HSE06 on r2SCAN+rVV10 geometries run on polar o-phase (Pca21) ZrO2 (011) film with 8 layers of metal ions and vacuum on both sides, polar axis: c, biaxial strain: -1.5%, adsorbates per 37 Å² cell: 1 OH⁻ (positive face) + 1 H⁺ (negative face) (remark: not checked against measurements) finished: surface formation energy (mean of both faces, relative to the equally strained crystal and free H2O at 0 K) = 1.02 J/m², energy relative to the bulk monoclinic (P21/c) phase without strain and free H2O at 0 K = 370.8 meV per cation, bulk energy difference ΔE (equally strained parent crystal minus unstrained monoclinic P21/c) = 77.4 meV per cation
HSE06 on r2SCAN+rVV10 geometries run on vacuum-separated Hf0.5Zr0.5O2 (100) slab containing 6 cation layers and constructed from the monoclinic structure (space group P21/c), strained -3% along both in-plane axes, Hf and Zr on alternating atomic planes, nothing adsorbed (remark: not checked against measurements) finished: surface formation energy (mean of both faces, relative to the equally strained crystal) = 1.80 J/m², E − E_bulk(monoclinic P21/c, unstrained) = 564.3 meV per cation, bulk energy difference ΔE (equally strained parent crystal minus unstrained monoclinic P21/c) = 80.4 meV per cation, size of the vacuum-level shift from one face to the other = 0.00 eV
PBEsol on r2SCAN+rVV10 geometries run on a free-standing (110) film of 8 cation layers cut from tetragonal (P42/nmc) HfO2, indexed on a 3.6 × 3.6 × 5.2 Å cell, bare (remark: not checked against measurements; it may have no barrier to the lower form; only metastable) finished: surface formation energy (mean of both faces) = 1.80 J/m², energy above the bulk monoclinic (P21/c) polymorph = 499.7 meV per cation, size of the vacuum-level shift from one face to the other = 0.01 eV